Task: estimate the DFT-r2SCAN result for Zr2Sn [P6_3/mmc].
Answer: 11 component of the elastic stiffness tensor in Voigt notation 202 GPa, 12 component of the elastic stiffness tensor in Voigt notation 88.0 GPa, 13 component of the elastic stiffness tensor in Voigt notation 52.0 GPa, 33 component of the elastic stiffness tensor in Voigt notation 228 GPa and 44 component of the elastic stiffness tensor in Voigt notation 49.9 GPa

Task: estimate the r2SCAN+U+rVV10 result for Rb2CrCl4 [I4/mmm].
Answer: 11 component of the elastic stiffness tensor in Voigt notation 44.6 GPa, 12 component of the elastic stiffness tensor in Voigt notation 13.2 GPa, 13 component of the elastic stiffness tensor in Voigt notation 14.7 GPa, 33 component of the elastic stiffness tensor in Voigt notation 52.8 GPa, 44 component of the elastic stiffness tensor in Voigt notation 4.9 GPa and 66 component of the elastic stiffness tensor in Voigt notation 12.7 GPa

Q: What does DFT-r2SCAN give for Nd5Ni6In11 [Cmmm]?
A: The 44 component of the elastic stiffness tensor in Voigt notation is 52.3 GPa, the 55 component of the elastic stiffness tensor in Voigt notation is 45.1 GPa and the 66 component of the elastic stiffness tensor in Voigt notation is 41.2 GPa.

Q: What does DFT-r2SCAN give for C14 Laves phase HoTc2?
A: The 11 component of the elastic stiffness tensor in Voigt notation is 198 GPa, the 12 component of the elastic stiffness tensor in Voigt notation is 193 GPa, the 13 component of the elastic stiffness tensor in Voigt notation is 149 GPa, the 33 component of the elastic stiffness tensor in Voigt notation is 241 GPa and the 44 component of the elastic stiffness tensor in Voigt notation is 6.3 GPa.

Task: estimate the DFT-r2SCAN result for Na2SeO3 [P21/c].
Answer: 44 component of the elastic stiffness tensor in Voigt notation 23.7 GPa, 55 component of the elastic stiffness tensor in Voigt notation 21.6 GPa, 66 component of the elastic stiffness tensor in Voigt notation 27.0 GPa, 15 component of the elastic stiffness tensor in Voigt notation -6.5 GPa, 25 component of the elastic stiffness tensor in Voigt notation 0.7 GPa and 35 component of the elastic stiffness tensor in Voigt notation -7.8 GPa

Q: What does DFT-r2SCAN give for Zr4Ir3Pt [Pm]?
A: The 44 component of the elastic stiffness tensor in Voigt notation is 79.6 GPa, the 55 component of the elastic stiffness tensor in Voigt notation is 48.3 GPa, the 66 component of the elastic stiffness tensor in Voigt notation is 61.3 GPa, the 15 component of the elastic stiffness tensor in Voigt notation is -2.0 GPa, the 25 component of the elastic stiffness tensor in Voigt notation is -1.9 GPa and the 35 component of the elastic stiffness tensor in Voigt notation is 0.4 GPa.

Task: estimate the DFT-r2SCAN result for Ca2Pt3Al [R-3m].
Answer: 11 component of the elastic stiffness tensor in Voigt notation 229 GPa, 12 component of the elastic stiffness tensor in Voigt notation 73.4 GPa, 13 component of the elastic stiffness tensor in Voigt notation 73.6 GPa, 33 component of the elastic stiffness tensor in Voigt notation 224 GPa, 44 component of the elastic stiffness tensor in Voigt notation 36.2 GPa and 14 component of the elastic stiffness tensor in Voigt notation 5.9 GPa

Q: What does DFT-r2SCAN give for Rb2Pd3S4 [Fddd]?
A: The 11 component of the elastic stiffness tensor in Voigt notation is 60.2 GPa, the 12 component of the elastic stiffness tensor in Voigt notation is 35.7 GPa, the 13 component of the elastic stiffness tensor in Voigt notation is 13.7 GPa, the 22 component of the elastic stiffness tensor in Voigt notation is 57.7 GPa, the 23 component of the elastic stiffness tensor in Voigt notation is 12.3 GPa and the 33 component of the elastic stiffness tensor in Voigt notation is 26.9 GPa.

Q: What does DFT-r2SCAN give for La5ScZn6 [Immm]?
A: The 11 component of the elastic stiffness tensor in Voigt notation is 88.8 GPa, the 12 component of the elastic stiffness tensor in Voigt notation is 40.3 GPa, the 13 component of the elastic stiffness tensor in Voigt notation is 22.6 GPa, the 22 component of the elastic stiffness tensor in Voigt notation is 73.7 GPa, the 23 component of the elastic stiffness tensor in Voigt notation is 41.3 GPa and the 33 component of the elastic stiffness tensor in Voigt notation is 84.4 GPa.

Q: What does r2SCAN+rVV10 give for BaPdTe [P-6m2]?
A: The 11 component of the elastic stiffness tensor in Voigt notation is 113 GPa, the 12 component of the elastic stiffness tensor in Voigt notation is 59.7 GPa, the 13 component of the elastic stiffness tensor in Voigt notation is 30.3 GPa, the 33 component of the elastic stiffness tensor in Voigt notation is 75.5 GPa and the 44 component of the elastic stiffness tensor in Voigt notation is 28.1 GPa.

Task: estimate the r2SCAN+rVV10 result for Hg2CdSeS2 [Cmc21].
Answer: 44 component of the elastic stiffness tensor in Voigt notation 11.7 GPa, 55 component of the elastic stiffness tensor in Voigt notation 11.7 GPa and 66 component of the elastic stiffness tensor in Voigt notation 12.6 GPa

Q: What does DFT-r2SCAN give for β-Cu2P2O7?
A: The 11 component of the elastic stiffness tensor in Voigt notation is 115 GPa, the 12 component of the elastic stiffness tensor in Voigt notation is 44.1 GPa, the 13 component of the elastic stiffness tensor in Voigt notation is 74.2 GPa, the 22 component of the elastic stiffness tensor in Voigt notation is 284 GPa, the 23 component of the elastic stiffness tensor in Voigt notation is 133 GPa and the 33 component of the elastic stiffness tensor in Voigt notation is 222 GPa.